Y3Fe2B2N3 in I4/mmm, spins alternating (101) planes by MS1 (remark: doubtful: it includes the strain energy of another functional's geometry) => relative energy vs. the run started from ferromagnetic order 278.2 meV per Fe atom
Fe2Pt5Zn in I4/mmm, spins alternating (100) planes by PBEsol+SOC (remark: doubtful: it includes the strain energy of another functional's geometry) => relative energy vs. the run started from ferromagnetic order 83.84 meV per Fe atom
CdFeC2O6 in R-3, no spin by HSE06 (remark: doubtful: it includes the strain energy of another functional's geometry) => relative energy vs. the run started from ferromagnetic order 1595 meV per Fe atom
LiFeI4 in P2/m, spins alternating (010) planes by optB88-vdW+SOC (remark: doubtful: it includes the strain energy of another functional's geometry) => relative energy vs. the run started from ferromagnetic order -75.55 meV per Fe atom
Pd3Fe7 in C2/m, spins alternating (010) planes by HSE06 (remark: doubtful: it includes the strain energy of another functional's geometry) => relative energy vs. the run started from ferromagnetic order 248.1 meV per Fe atom
Ta3Nb4Fe in P4/mmm, spins alternating (110) planes by PBEsol (remark: doubtful: differences from other cells or methods may come from unequal k-meshes, smearings or other settings) => relative energy vs. the run started from ferromagnetic order 47.82 meV per Fe atom